| compound | space group | system | functional | remark | result |
|---|---|---|---|---|---|
| rhombohedral MgMnIn₄S₈ | R3m, rhombohedral | Ga_In (4-fold site), 1 in every 8 substituted | PBEsol+DMFT | not the ground state | largest lasting moment of a d shell in the paramagnet 4.495 μB; largest instantaneous moment of a d shell 4.539 μB |
| tetragonal WRh₂Cu | I4/mmm, tetragonal | - | GGA-PBEsol | - | elastic Debye temperature 406.7 K |
| tetragonal SrMg₂Ag₄ | I4/mmm, tetragonal | - | GGA-PBEsol | - | shear modulus (Hill average) 23.96 GPa; Young's modulus (Hill average) 63.48 GPa; elastic constant C11 102.8 GPa; elastic constant C12 54.03 GPa; elastic constant C13 31.17 GPa; elastic constant C33 106.4 GPa |
| monoclinic MgCd₅Zn₆S₉Se₃ | Cm, monoclinic | large pair separation | r2SCANh | - | theoretical widest gap near the Fermi level 1.881 eV; theoretical gap between filled and empty levels 1.881 eV |
| hexagonal FrZnAs | P6₃/mmc, hexagonal | Cd_Zn, 1 in every 8 substituted | GGA-PBEsol | - | theoretical gap between filled and empty levels 0.000 eV |
| double perovskite La₂NiTiO₆(010) surface | - | 5.5 Å slab | r²SCAN | - | largest spin moment on one atom 1.610 μB |
| Y2MnCuC | P4/mmm | neutral Cu-on-Mn antisite, 30-atom cell, from the pure elements | r²SCAN | not the ground state | formation energy 0.24 eV |
| tetragonal MgZrN₂(110) surface | I4₁/amd, tetragonal | 11.0 Å slab | r2SCAN+rVV10 | - | surface energy 3.00 J/m² |
| V2MoO6 | P42/mnm | (001) surface, 16.5 Å film | HSE | doubtful: it includes the strain energy of another functional's geometry | surface energy -1.37 J/m² |
| monoclinic Zr₁₀CrSb₄As | C2, monoclinic | Sbᵢ (q = 0), 32 atoms/cell | HSE | - | density of states within about 0.4 eV of the Fermi level 0.551 states/eV per atom |
| orthorhombic BeZn₃O₄ | Pmn2₁, orthorhombic | Ag_Zn (site 1 of 2), 1 in every 12 substituted | HSE | doubtful: it includes the strain energy of another functional's geometry | substitution energy 4.30 eV |
| tetragonal MnTi₂O₄ | I4₁/amd, tetragonal | Hᵢ (q = 0), 28 atoms/cell | AM05 | - | density of states within about 0.4 eV of the Fermi level 0.445 states/eV per atom; spin polarisation near the Fermi level -30.41 %; net spin moment of the cell 14.83 μB; largest spin moment on one atom 4.115 μB |
| monoclinic YHf₂Ni₉ | C2/m, monoclinic | V_Ni (q = 0) (site 2 of 3), 36-atom supercell, referenced to the pure elements | r2SCAN+rVV10 | doubtful: it includes the strain energy of another functional's geometry | formation energy 1.08 eV |
| cubic Y₃GaN | Pm-3m, cubic | - | optB88-vdW | - | density of states within about 0.4 eV of the Fermi level 0.393 states/eV per atom |
| tetragonal YRuSb₂(101) surface | P4/nmm, tetragonal | 11.8 Å slab | r2SCAN+SOC | - | work function 4.41 eV |
| Pt2Cu | R-3m | - | GGA-PBEsol | - | density of states within about 0.2 eV of the Fermi level 0.939 states/eV per atom; mean Fermi velocity 4.873 10⁵ m/s |
| monoclinic HfNbNiSi₂(010) surface | C2/m, monoclinic | 5.7 Å slab | HSE | - | theoretical band gap 0.00 eV |
| monoclinic Hf₃ZrSe₆Te₂ | Cm, monoclinic | nanosheet, 1-layer slab | r2SCAN+D3(BJ) | - | cleavage energy 0.33 J/m² |
| rutile-type IrO₂ | - | Se_Ir, Se doping level: 12.5% | optB86b-vdW | - | density of states within about 0.4 eV of the Fermi level 0.473 states/eV per atom |
| Pd2BiO4 | P-1 | Pb substituting for Bi, 1 in 4 | SevenNet-l3i5 (machine-learned potential) | - | substitution energy 0.40 eV |
| triclinic In₅Al₂P₇ | P1, triclinic | Si_In (site 2 of 5), 1 in every 10 substituted | LDA | doubtful: it includes the strain energy of another functional's geometry | substitution energy 0.89 eV |
| Cd7HgS7Se | R3m | neutral Se-on-S antisite (site 3 of 7), 48-atom cell, from the pure elements | r2SCAN+D4 | doubtful: it includes the strain energy of another functional's geometry | formation energy 0.21 eV |
| K3BAs2 | C2/c | (110) surface, 12.6 Å film | HISS | - | electron affinity 1.39 eV |
| cubic CaSiF₆ | Fm-3m, cubic | V_Si (q = 0), 32 atoms/cell | r²SCAN | - | mean outward shift of the defect site's first shell of neighbours -0.024 Å; largest shift of a host atom 0.024 Å |